DFT results

Crystal; Space group; Case; Functional; Remark; First-peak true compressive stress of the perfect crystal [GPa]; Compressive ε_eng at σ_peak [%]
gallium antimonide (GaSb); F-43m, cubic; in compression along [111], other stresses relaxed; RPBE; "not checked against measurements; in r2SCAN an instability sets in before the peak"; 11.7; 17